Simulation summary

LaTeCl in Pnma | DD-r²SCANH with spin-orbit coupling | theoretical band gap 1.68 eV
KCa₂Mo₂O₈(OH)·H₂O in Cm | HSE06 | theoretical band gap 5.99 eV
CaTi2O5 in Pbam | HSE06 | theoretical band gap 4.35 eV
α-lithium aluminium oxide in R-3m | DD-r²SCANH | theoretical band gap 10.69 eV